Simulation summary

We ran r²SCAN+rVV10 on (N2H5)2(C6O4Cl2) [P21/c, no. 14] and found that its dNN(H–N) is 1.02 Å, its dNN(C–O) is 1.25 Å, its C–C nearest-neighbor distance is 1.40 Å and its dNN(C–Cl) is 1.74 Å.

When BaCu5Si2 [Immm, no. 71] is calculated with r2SCAN meta-GGA, the dNN(Cu–Si) is 2.31 Å and the dNN(Ba–Si) is 3.39 Å.

We ran r2SCAN meta-GGA on La5C2Cl9 [P-1, no. 2] and found that its C–C nearest-neighbor distance is 1.47 Å, its dNN(La–C) is 2.35 Å and its dNN(La–Cl) is 2.86 Å.

We ran r²SCAN+rVV10 on Ba5P2 [C2/c, no. 15] and found that its dNN(Ba–P) is 3.22 Å.